Simulation summary

At the DFT-r2SCAN level, the (11-20) NiAs-type niobium monosulfide surface (film thickness 8.1 Å) shows an electron work function of 3.92 eV. According to DFT-HSE06, the (100) tetragonal Zr2PdH2 surface (I4/mmm, No. 139) (film thickness 6.3 Å) has an electron work function of 3.95 eV. At the DFT (LDA) level, a thin film exposing the (11-20) face of Mn2FeCo (≈7 Å thick, Mn → Ti substitution at the outermost Mn sites) (remark: doubtful) shows an electron work function of 3.56 eV. At the DFT-HSE06 level, the (11-20) hexagonal Ti4GaC2S surface (P-6m2, No. 187) (film thickness 4.7 Å) shows an electron work function of 3.81 eV. According to DFT-PBEsol, a thin film exposing the (100) face of SrCo2Ga2 (≈10 Å thick, Ga → Sn substitution at the outermost Ga sites) has an electron work function of 3.59 eV. According to DFT (LDA), the (100) surface of MgIrGe (P4/nmm) (12.2 Å film) has an electron work function of 4.49 eV. According to SOGGA, the (10-10) surface of Mo3Co3Al2 (R32) (8.0 Å film) has an electron work function of 4.51 eV. According to DFT-HSE06, the (100) tetragonal LaIr2Al2 surface (P4/nmm, No. 129) (film thickness 6.4 Å) has an electron work function of 3.96 eV. At the DFT-PBEsol level, the (100) surface of NiFe (P4/nmm) (6.1 Å film) shows an electron work function of 4.41 eV. At the HISS level, the (110) tetragonal La2AsSe surface (P4/mmm, No. 123) (film thickness 15.2 Å) shows an electron work function of 2.54 eV. According to r2SCAN+D3(BJ)-ATM, the (100) surface of ScRhPtIn (I-4m2) (6.4 Å film) has an electron work function of 4.00 eV. At the DFT-r2SCAN level, a (11-20) film of PdAuCuSn2 (about 9 Å thick (on the ordered crystal's own axes), with Bi for the outermost Sn) shows an electron work function of 4.37 eV. At the r2SCAN+SOC level, the (010) orthorhombic Ta3V2Mo3 surface (Immm, No. 71) (film thickness 11.2 Å) shows an electron work function of 4.76 eV. According to HISS, the (110) surface of Hf2PdAu3 (P4mm) (7.4 Å film) has an electron work function of 4.56 eV. According to DFT-HSE06, the (010) monoclinic Ca3Ni2Ga3 surface (C2/m, No. 12) (film thickness 8.2 Å) has an electron work function of 2.60 eV. According to DFT-PBEsol, a sheet of TaMoS2Se2 (remark: doubtful) has an electron work function of 5.83 eV. According to DFT (LDA), a two-dimensional crystal of monoclinic Hf2TaS3Te3 (Cm, No. 8) (2L) (remark: doubtful) has an electron work function of 4.92 eV. At the DFT-PBEsol level, the (101) tetragonal Nb2Ni surface (I4/mcm, No. 140) (film thickness 11.4 Å) shows an electron work function of 4.22 eV. At the DFT-r2SCAN level, the (110) D03 V3Al surface (film thickness 8.5 Å) shows an electron work function of 4.69 eV. According to TM, the (11-20) rhombohedral AgCu6 surface (R-3, No. 148) (film thickness 10.2 Å) has an electron work function of 4.53 eV. At the HSE03 level, the (100) surface of TaCo2Al5 (I4/mmm) (7.8 Å film) shows an electron work function of 4.61 eV. According to HISS+SOC, a thin film exposing the (010) face of TaWMo2 (~9 Å thick, indexed on the ordered crystal's axes, outermost Mo replaced by Ti) has an electron work function of 4.89 eV. At the DFT-PBEsol level, the (010) orthorhombic copper germanium telluride surface (Imm2, No. 44) (film thickness 6.3 Å) shows an electron work function of 4.76 eV. At the DFT-r2SCAN level, a thin film exposing the (001) face of SrPd5Bi2 (~12 Å thick, indexed on the ordered crystal's axes, outermost Bi replaced by Sb) shows an electron work function of 4.74 eV. According to r2SCAN+rVV10, the (010) orthorhombic Ni8ZnSi2 surface (Immm, No. 71) (film thickness 9.3 Å) has an electron work function of 5.01 eV. At the AM05 level, a thin film exposing the (100) face of Sr4Sb2N (~10 Å thick, indexed on the ordered crystal's axes) (remark: doubtful) shows an electron work function of 2.85 eV. According to HSE12s+SOC, the (110) cubic PtGaGe surface (F-43m, No. 216) (film thickness 8.4 Å) has an electron work function of 4.87 eV. According to r2SCAN+D3(BJ), a two-dimensional crystal of monoclinic SnTiNb2S8 (Cm, No. 8) (1L) has an electron work function of 5.92 eV. According to BEEF-vdW, the (10-11) rhombohedral Y4SeS2 surface (R-3m, No. 166) (film thickness 16.6 Å) has an electron work function of 3.69 eV. At the DFT-r2SCAN level, the (100) orthorhombic LaGa2Al4 surface (Cmmm, No. 65) (film thickness 4.2 Å) shows an electron work function of 4.04 eV. At the DFT-r2SCAN level, the (11-20) rhombohedral BaNiGe2 surface (R-3m, No. 166) (film thickness 14.2 Å) shows an electron work function of 3.08 eV. At the optB88-vdW level, the (11-20) trigonal TiVN surface (P3m1, No. 156) (film thickness 5.8 Å) shows an electron work function of 3.02 eV.